Computed values

| crystal | space group | case | experiment | theory | computed band gap [eV] |
|---|---|---|---|---|---|
| monoclinic BaH4O2Br2 | No. 12 | - | - | HSE06 | 6.1 |
| Co2Al3 | I4/mmm | - | - | LDA | 0.0 |
| monoclinic ordered CaAuGa1.5Al0.5 | No. 8 | - | - | optB86b-vdW | 0.0 |
| hexagonal Ni3Co | No. 194 | biaxially strained by +1.2% in the (0001) plane | - | HISS | 0.0 |
| rhombohedral NbSnPtSe6 | No. 146 | at the lattice parameters of NbSnPtS6 | - | HSE06 | 0.0 |
| wurtzite ZnSe | No. 186 | uniaxial [1-100] strain of -2.25%, laterally clamped | unstrained ZnSe (wurtzite, P63mc): band gap = 2.8 eV (300 K, direct) | evGW0@r²SCAN | 2.8 |
| β-Ta2N | - | +2.4% [1-100] uniaxial strain | unstrained Ta2N (hexagonal, P63/mmc): band gap = 0 eV (metallic, no gap) | HSE06 | 0.0 |
| hexagonal TaHg3 | No. 187 | at the lattice parameters of TaAu3 | - | HSE06 | 0.0 |